Task: estimate the r2SCAN on r2SCAN+rVV10 geometries result for a surface Mo atom (bonded to 10 Mo, and to F of the adsorbate; level with the adsorbate-free surface's top heavy atom; one of 9 alike) beside reacted MoF6 (split into F4Mo (on Mo) and 2 × F (on Mo)) on clean Mo(110) surface (coverage 0.89 per nm²) (remark: other products may be lower).
Answer: ground-state Bader charge of Mo 0.15 e, Bader charge on Mo in the core-hole state, including the charge of the hole -0.26 e and range of initial-state Mo 3d5/2 core-level shifts among like atoms (max − min) 0.31 eV